Simulation summary

When ScIrPt2 (P4/mmm, #123) is calculated with DFT-r2SCAN, the G-modulus is 127 GPa, the Young's modulus is 323 GPa, the Poisson's ratio σ is 0.27, the theoretical density is 16.9 g/cc, the bulk modulus (K) is 236 GPa and the A^U is 0.31.

We ran DFT-r2SCAN on Co4Ge5 (P-4c2) and found that its mean atoms-in-molecules (AIM) basin volume for Co is 12.0 Å^3 and its mean atoms-in-molecules (AIM) basin volume for Ge is 15.1 Å^3.

When LiLa2Fe2Po2O12 (P3, #143) is calculated with r²SCAN+U, the VB effective density of states at 300 K is 2e+21 per cm³, the ΔE to next VB (same spin) is 1.50 eV and the magnitude of the VBM offset between spin channels is 0.64 eV.

We ran DFT-r2SCAN on Ba8Ni2Cu (C2/m, #12) and found that its ρλ product along the least favorable axis is 53.0 ×10⁻¹⁶ Ω m² and its spin polarization of the current is -8 %.

We ran DFT-r2SCAN on HfZrTiNi3PdAs4 (Pm) and found that its N(EF) including spin-orbit coupling is 0.12 per eV per atom.

We ran r²SCAN shifted to the HSE06 gap + spin-orbit coupling on CsPbAs (R3m) and found that its long-wavelength limit of the optical refractive index n∞ is 3.38, its high-frequency relative permittivity is 11.4, its refractive index at a wavelength of 589 nm is 3.56, its Δn(λ → ∞) is 0.571, its Δn(589 nm) is 0.757 and its optical absorption edge at 1 μm⁻¹ (direct transitions only) is 0.57 eV.

When Sm3Co6Sn5 (Immm, #71) is calculated with DFT-r2SCAN, the mean atoms-in-molecules (AIM) basin volume for Sm is 18.9 Å^3, the mean atoms-in-molecules (AIM) basin volume for Co is 14.9 Å^3 and the mean atoms-in-molecules (AIM) basin volume for Sn is 24.2 Å^3.

We ran DFT-r2SCAN on RbIrTeO6 (P312) and found that its Ir-projected spin moment magnitude from a calculation with spin-orbit coupling is 0.80 μ_B.

When Mn12Zn4CN3 (P4/mmm) is calculated with DFT-r2SCAN, the free-carrier plasma frequency is 2.13 eV, the vF,rms is 2.27 ×10⁵ m/s, the product of resistivity and mean free path is 29.3 ×10⁻¹⁶ Ω m², the minimum plasma frequency is 1.16 eV, the max. plasma freq. is 2.48 eV and the ρλ product along the best axis is 22.4 ×10⁻¹⁶ Ω m².

We ran r²SCAN+U on Ag2NiPO4 (Pmn21, #31) and found that its mean atoms-in-molecules (AIM) basin volume for Ag is 20.2 Å^3, its mean atoms-in-molecules (AIM) basin volume for Ni is 10.5 Å^3, its mean atoms-in-molecules (AIM) basin volume for P is 2.8 Å^3 and its mean atoms-in-molecules (AIM) basin volume for O is 12.7 Å^3.

When Ba3Cu3Zn8 (Immm) is calculated with DFT-r2SCAN, the imaginary part of the dielectric constant due to interband transitions at 3 eV is 10 and the imaginary part of the dielectric constant due to interband transitions at 5 eV is 4.5.

We ran DFT-r2SCAN on FeSn2 (I4/mcm) and found that its intensity reflection coefficient at 450 nm is 68 %, its intensity reflection coefficient at 550 nm is 62 %, its intensity reflection coefficient at 633 nm is 63 % and its intensity reflection coefficient at 650 nm is 62 %.

When C8H8N18O8 (P-1, #2) is calculated with r²SCAN+rVV10, the 2p-projected electron count per C site in the occupied bands is 1.9, the occupied C 2p band centre relative to the VBM is -6.00 eV, the 1s-projected electron count per H site in the occupied bands is 0.5, the occupied H 1s band centre relative to the VBM is -8.32 eV, the 2p-projected electron count per O site in the occupied bands is 4.3 and the occupied O 2p band centre relative to the VBM is -3.95 eV.

We ran DFT-r2SCAN on La2Mg4RuIr (Amm2) and found that its real permittivity ε′ at 633 nm is -0.22 and its optical dielectric constant (imaginary part, 633 nm) is 17.

We ran DFT-r2SCAN on Sc2S (P63mc) and found that its magnetization M is 0.1 μB/atom.

When FeCo7 (Fm-3m, #225) is calculated with DFT-r2SCAN, the magnetization M is 1.9 μB/atom.